First-principles data

Within r2SCAN+rVV10, the 6-cation-layer unsupported (112) slab of anatase TiO2 (space group I41/amd) (bare) (remark: not checked against measurements) is found to have a tensile (+) or compressive (−) surface stress along the cell's 5.34 Å axis of -1.44 N/m, a surface stress component perpendicular to the 5.34 Å axis (positive in tension) of -0.06 N/m and a magnitude of the surface stress fxy (x along the 5.34 Å cell edge) of 0.00 N/m.
Within optB88-vdW//rev-vdW-DF2, Co(CO)4 on Co(0001) (remark: the same calculation in rev-vdW-DF2 missed its lab check on binding energies; a ligand is bound by another atom than usual) is found to have a Gibbs adsorption energy within the harmonic approximation at 200 °C and 10 Pa of -1.86 eV, a Gibbs adsorption energy within the harmonic approximation at 300 °C and 10 Pa of -1.53 eV and a Gibbs adsorption energy within the harmonic approximation at 400 °C and 10 Pa of -1.21 eV.
Within RPBE//r2SCAN+rVV10, an inhibitor layer of acetone (bound by acetone → C3H5O* + ½ H2) on bare W(110) (1.48 nm² cell) (remark: r2SCAN+rVV10 missed its lab check on layers' densities and losses) is found to have a ΔE per molecule added, θ = 4.7 → 5.4 nm⁻² of 1.73 eV.
ZrO2 with the monoclinic P21/c structure, Er acceptors on 6.25% of the cation sublattice, O-site vacancies (1.56%) providing charge compensation (stress-free, one quasi-random Zr30Er2O63 cell) was studied in r2SCAN+rVV10 (remark: not checked against measurements), where its smallest pseudocubic lattice constant equals 5.166 Å, its intermediate pseudo-cubic cell parameter equals 5.226 Å and its longest cell edge in the pseudocubic setting equals 5.325 Å.
an adlayer of AlCl on Ir(111) (1.03 nm² cell) was studied in rev-vdW-DF2 (remark: not checked against measurements; lies above a mixture of thinner and denser layers in rev-vdW-DF2), where its coverage-averaged adsorption energy at 2.9/nm², per adsorbate, negative when stable equals -3.60 eV, its coverage-averaged adsorption energy at 3.9/nm², per adsorbate, negative when stable equals -3.62 eV, its coverage-averaged adsorption energy at 4.8/nm², per adsorbate, negative when stable equals -3.61 eV and its coverage-averaged adsorption energy at 6.8/nm², per adsorbate, negative when stable equals -3.67 eV.
An O atom (bonded to 4 In; 2.60 Å from the defect) at an O vacancy holding one H (charge +1; as H on metal; the missing O was bonded to 4 In; nearest metals In at 1.9 Å, In at 2.3 Å, In at 2.3 Å, In at 2.4 Å and In at 3.8 Å) in amorphous In-Ga-Zn oxide (In:Ga:Zn = 5:1:6) was studied in DFT-r2SCAN (remark: such values missed their lab check; a learned potential made the glass), where its NQCC C_Q for ¹⁷O equals 2.85 MHz and its EFG asymmetry parameter η equals 0.67.
the transition state in the aqueous cleavage of the Hf-N bond of Hf(NH2)3-NHHf(NH2)3 (a cluster model of a nitrogen-rich nitride of Hf) by acid hydrolysis with H3O⁺ (3 further explicit waters, etchant at 1 mol/L, hydrolysis; at this point: Hf-N breaks) was studied in B3LYP-D4/C-PCM, where its Hf-N bond distance (bond to the leaving group) equals 3.354 Å and its magnitude of the imaginary frequency ν‡ equals 94 cm^-1.
Within harmonic transition-state theory on rev-vdW-DF2, the reaction HI* + Br* → HBr* + I* on Mo(110) (remark: this method missed its lab check on barriers) is found to have a lg(kf/s⁻¹) at 200 °C, site-normalised, unit coverages of 10.8, a lg(kf/s⁻¹) at 300 °C, site-normalised, unit coverages of 11.1, a lg(kf/s⁻¹) at 400 °C, site-normalised, unit coverages of 11.3 and a log₁₀(k_−1/s⁻¹), reverse step, per site with θ = 1 for each reacting adsorbate, T = 300 °C of 11.9.
Within r2SCAN+rVV10, polar orthorhombic (Pca21) Hf0.5Zr0.5O2 with Gd on 18.8% of the cation sites and compensating vacancies on 4.69% of the O sites (stress-free, one quasi-random Hf13Zr13Gd6O61 cell) (remark: the polar phase is strongly distorted; a more distorted form of the stress-free polar phase is lower) is found to have a calculated density of 8.096 g/cm^3 and an effective polar phonon wavenumber of 267 cm^-1.
Within ωB97M-V/SMD//B3LYP-D4, the aqueous cleavage of the Si-N bond of Si(OSiH3)2(NH2)-NHSiH3 (a cluster model of silicon oxynitride) by HF (3 further explicit waters, etchant at 1 mol/L, associative path) (remark: this method missed its lab check; probably overstates the barrier, as another protonated group would leave first; ωB97M-V's Si-N barriers are far below those from measured etch rates) is found to have an activation free energy at 25 °C (largest rise from the reactants or any earlier minimum) of 56.6 kJ/mol, a log10(k_Eyring/s⁻¹) per bond at 25 °C with 1 mol/L etchant of 2.9 and a common logarithm of the per-bond second-order rate constant k2 in L mol⁻¹ s⁻¹ (Eyring theory, 25 °C, infinite dilution) of 8.2.
Within r2SCAN on r2SCAN+rVV10 geometries, the reaction B-O + HCl → B-Cl + H-O of one molecule with one B-O bond in B- and P-doped silica glass with B:P:Si = 3:2:14 (simulated as Si28B6P4O75) (at one 1.36 Å bond picked as typical, with the attacked B bonded to 3 O, and the leaving O to 1 B and 1 Si at an angle of 137° to the bond) (remark: not checked against measurements; the glass is a bond-switching model) is found to have a reactant complex energy with respect to the isolated molecule and the empty glass of 0.17 eV.
Within RPBE + harmonic transition-state theory on rescaled rev-vdW-DF2 geometries and vibrations, outward N diffusion at NiSi2(111) (Si-terminated) (2.0 N atoms/nm², from its most stable site 2.58 to 5.16 Å deep to that up to 2.58 Å deep) (remark: not checked against measurements; a whole plane shifted sideways, so it may depend on the slab's size; a lower minimum on the inner side makes the barrier from there higher) is found to have a log₁₀ k (T = 200 °C, k in s⁻¹) of 8.8, a log₁₀ k (T = 300 °C, k in s⁻¹) of 9.5 and a log₁₀ k (T = 400 °C, k in s⁻¹) of 10.0.
Within ωB97M-V/SMD//B3LYP-D4, the SiON wet-etch step in which HF cleaves the Si-N bond of the model cluster Si(OSiH3)(NH2)2-NHSiH3 in water (3 further explicit waters, etchant at 1 mol/L, associative path) (remark: this method missed its lab check) is found to have an IM3 adduct electronic energy (vs. free reactants) of -110.4 kJ/mol, a ΔE_elec(separated reactants → TS4, H transfer) of -98.4 kJ/mol, an electronic energy ΔE of the fourth reaction intermediate (adduct) referenced to infinitely separated reactants of -116.8 kJ/mol, an electronic energy ΔE of transition state 5 (Si–N scission) with respect to the free reactants of -98.6 kJ/mol and an electronic energy of the post-reactive complex measured from the reactants at infinite separation of -174.9 kJ/mol.
The reaction Si-O + HF → Si-F + H-O of one molecule with one Si-O bond in a-MgSiO3 (at one 1.59 Å bond picked for a low transition state, with the attacked Si bonded to 4 O, and the leaving O to 1 Si and 2 Mg at angles of 90° and 135° to the bond) was studied in PBE0-D3(BJ) on r2SCAN+rVV10 geometries (remark: a learned potential made the glass; the highest of 2 saddles; the attacked bond doesn't fully break), where its calculated Γ-point band gap of the cell at the transition state equals 6.16 eV.
the isolated neutral As–Bi diatomic system (lowest electronic state found) was studied in scalar-relativistic r2SCAN, where its E(HOMO) at a distance of 0.35 Å equals -4.57 eV, its E(HOMO) at a distance of 0.4 Å equals -3.72 eV, its E(HOMO) at a distance of 0.45 Å equals -2.73 eV, its E(HOMO) at a distance of 0.5 Å equals -3.41 eV, its E(HOMO) at a distance of 0.6 Å equals -3.22 eV and its E(HOMO) at a distance of 0.7 Å equals -2.35 eV.
An ordered monolayer of the phosphonic acid C18H39O3P (R-PO(OH)2 → RPO3* + H2, R = octadecyl) on adsorbate-free Cu(100) surface was studied in r2SCAN+rVV10 on rev-vdW-DF2 geometries (remark: not checked against measurements; a small difference, which magnifies errors), where its energy change per molecule added on taking the packing density from 3.94 to 4.51 per nm² (negative if energy is released) equals -1.1 eV and its energy change per molecule added on taking the packing density from 4.51 to 5.26 per nm² (negative if energy is released) equals 1.2 eV.
N on O's site in amorphous Ga-Zn oxide (Ga:Zn = 1:5) (at an O site originally bonded to Zn at 1.82 Å, Zn at 2.05 Å, Zn at 2.12 Å, Zn at 2.18 Å) was studied in DD-PBE0 (remark: a learned potential made the glass; not checked against measurements, and a related check on crystals missed; one site in one model), where its energy of reaction of ½N2 with the oxygen vacancy of charge 0 to give a filled site of charge -1 (Fermi level at the bottom of the conduction band, negative if energetically favourable) equals -0.17 eV and its energy of reaction of ½N2 with the oxygen vacancy of charge +2 to give a filled site of charge -1 (Fermi level at the bottom of the conduction band, negative if energetically favourable) equals -1.53 eV.
An O atom (of a hydroxyl; neighbours Zn at 2.20 Å (which has 4 O), In at 2.21 Å (5 O), In at 2.26 Å (5 O); H at 0.975 Å; 0.97 Å from the defect) at interstitial H (charge +1; as a hydroxyl; nearest metals Zn at 2.6 Å, In at 2.6 Å, In at 2.7 Å, Zn at 2.9 Å and Zn at 3.1 Å) in low-density a-InGaZnO4 model with ρ = 5.24 g·cm⁻³ was studied in r2SCAN with a full core hole (remark: such values missed their lab check; a learned potential made the glass), where its chemical shift of the O K absorption edge onset vs. the same atom with the defect absent equals 2.17 eV and its shift of the intensity-weighted mean energy of the O K-edge absorption vs. the same atom with the defect absent equals 0.75 eV.
Intact adsorbed AlCl3 on pristine (001) facet of C54-type TiSi2 (coverage 0.64 per nm²) was studied in r2SCAN on r2SCAN+rVV10 geometries (remark: the thin slab distorts; the surface is metastable, as it has a lower form; at best metastable, as a reacted form is lower; a bond of the surface opens), where its post-adsorption work function φ equals 4.32 eV.
Within r2SCAN-D4//PBE0-D3(BJ), the gas-phase reaction Co(iPr-dad)2 → Co(CH3CH(CH3)NCHCHNH)(iPr-dad) + CH3CHCH2 (iPr-dad: 1,4-diisopropyl-1,4-diazabutadiene) (remark: not checked against measurements) is found to have a molar reaction enthalpy at 298 K of 87.7 kJ/mol.
Within transition-state theory on optB88-vdW//r2SCAN+rVV10 (no better than guessing on published processes), the initial uptake of tricarbonyl(trimethylenemethane)ruthenium with no inhibitor on bare (001) face of TiSi2 in the C54 structure versus a-SiO2 with an areal OH density of 4.1 nm⁻² (precursor at 10 Pa) (remark: r2SCAN+rVV10 missed its lab check on sticking probabilities; first steps on ideal surfaces, not a film's selectivity; one patch of a glass that a learned potential made; the limits are for a further step that takes 1 s or no time; the reference surface relaxed to a lower form; the slab has a lower form; this approach missed its lab check on selectivity; uptake on TiSi2(001) may be too high) is found to have a lower limit of log10 of the uptake rate on TiSi2(001) over that on SiO2 at 250 °C of 4.7, a lower limit of log10 of the uptake rate on TiSi2(001) over that on SiO2 at 350 °C of 4.8, an upper limit of log10 of the uptake rate on TiSi2(001) over that on SiO2 at 250 °C of 6.9 and an upper limit of log10 of the uptake rate on TiSi2(001) over that on SiO2 at 350 °C of 8.7.
Within PBE0-D3(BJ), the gas-phase reaction GeH3(OtBu) → GeH3 + OtBu (remark: not checked against measurements) is found to have a bond dissociation energy at 298 K (as an enthalpy) of 345.6 kJ/mol and a molar reaction entropy Δ_rS_m at 298 K and 1 bar of 165 J/(mol K).
Within DFT-PBEsol, YNiGa2 (Cmcm) (r2SCAN structure, axes a < c < b) is found to have a ρλ along the a axis at constant λ of 11.8 ×10⁻¹⁶ Ω m², a (ρ₀λ)_b, constant mean free path of 21.1 ×10⁻¹⁶ Ω m², a ρλ along the c axis at constant λ of 25.5 ×10⁻¹⁶ Ω m² and a ρλ (constant λ, from direction-averaged σ) of 17.5 ×10⁻¹⁶ Ω m².
Within ωB97M-V/SMD//B3LYP-D4, the first transition state in the aqueous cleavage of the Si-Si bond of Si(SiH3)2(OH)-SiH3 (a cluster model of silicon) by HF2⁻ (3 further explicit waters, etchant at 1 mol/L, associative path; at this point: Si-F forms) is found to have a Si–Si(leaving group) Wiberg bond index of 0.89, an intrinsic atomic orbital partial charge on the central silicon atom of 0.61 e, a partial charge on the leaving silicon from intrinsic atomic orbital analysis of 0.27 e and a Wiberg bond order (WBO) of the forming silicon–fluorine bond of 0.17.
Hf(Zn) in ZnSe was studied in DFT-HSE06 (remark: a further charge may be stable), where its most positive thermodynamically stable charge state equals 2 e and its minimum stable charge q_min equals 0.00 e.
An O atom (bonded to 3 Ga; 2.63 Å from the defect) at an O vacancy holding one H (charge +1; as H on metal; the missing O was bonded to 1 In and 2 Ga; nearest metals Ga at 2.0 Å, In at 2.0 Å, Ga at 2.4 Å, Ga at 3.5 Å and Zn at 3.5 Å) in a-In–Ga–Zn–O with cation ratio In:Ga:Zn = 2:3:1 was studied in HSE06 on r2SCAN geometries (remark: such values missed their lab check; a learned potential made the glass), where its NQCC C_Q for ¹⁷O equals 5.74 MHz.
A full inhibitor layer of imidazole (bound by imidazole → imidazole*) on amorphous Al2O3 with 7.2 OH/nm² (1.11 nm² cell, 1.8 molecules per nm²) was studied in ωB97M-V//r2SCAN+rVV10 (remark: r2SCAN+rVV10 missed its lab check on layers' densities and losses; one more molecule would fit; one patch of a glass that a learned potential made; the slab has a lower form), where its layer-averaged reaction energy per molecule equals -1.37 eV and its re-adsorption reaction energy of the least strongly bound molecule equals -1.20 eV.
An O atom (bonded to 1 In, 2 Ga and 1 Zn; 3.28 Å from the defect) at interstitial H (charge -1; as a hydroxyl; nearest metals Zn at 2.4 Å, Ga at 2.5 Å, Zn at 3.0 Å, In at 3.2 Å and Ga at 3.3 Å) in a-In–Ga–Zn–O with cation ratio In:Ga:Zn = 4:2:3 was studied in DFT-r2SCAN (remark: not checked against measurements; a learned potential made the glass; it may ionize in a larger cell; metals trap two of the electrons, and in HSE06 such forms are almost never as stable as charge +1; includes a lasting rearrangement of the glass; without the cell's charged background, about 0.2 eV higher per unit of positive charge; with the core hole its sign may differ), where its O 1s binding energy shift in the initial-state approximation, relative to the O mean in the pristine film equals 0.37 eV and its initial-state contribution to the O 1s binding energy shift, referenced to the same atom with no defect present equals -0.04 eV.
Within r2SCAN+rVV10, a shorted capacitor of wurtzite GaN (0001) between Si-ended NiSi2(111) electrodes (8 cation planes thick, fluorite-type NiSi2 strained to fit the film, abrupt single-domain model, at the interface that the polarization points toward) (remark: not checked against measurements) is found to have a distance along the interface normal from the film's last cations to the 1st electrode layer of 2.25 Å, an intralayer buckling of the electrode's 1st layer of 0.02 Å, an areal Bader charge density of the nearer half of the electrode of -1.32 e/nm², a ⟨q_Bader⟩ of the film's outermost N atoms of -1.58 e and a z(outermost N) − z(outermost cations) in the film (z pointing outward) of -0.67 Å.
the reaction NiO(acac)* → NiO* + acac* on Ni(111) (acac: acetylacetonate) was studied in optB88-vdW//rev-vdW-DF2 (remark: the same calculation in rev-vdW-DF2 missed its lab check; the saddle has no imaginary mode on a rigid slab; DFT didn't follow the whole path), where its reaction barrier measured from the adsorbed reactant equals 0.86 eV.
Within DFT-PBEsol, off-center N on the Pt site in PtAl (P2_13) (remark: not checked against measurements; a host atom left its site as it relaxed) is found to have a ΔEf relative to the most stable N site (Pt-rich limit set by E_f = 0 for a native defect) of 0.95 eV, a ΔEf relative to the most stable N site (Al-rich limit set by E_f = 0 for a native defect) of 0.00 eV and a defect formation energy relative to the lowest-energy N site, with chemical potentials halfway between their extremes of 0.00 eV.
the surface reaction SiBr* + H* → HBr* + Si* on the Si-terminated tetragonal MoSi2(112) surface was studied in harmonic transition-state theory on r2SCAN+rVV10//rev-vdW-DF2 (remark: the same calculation in rev-vdW-DF2 missed its lab check on barriers), where its log₁₀(k_−1/s⁻¹), reverse step, per site with θ = 1 for each reacting adsorbate, T = 300 °C equals 11.1.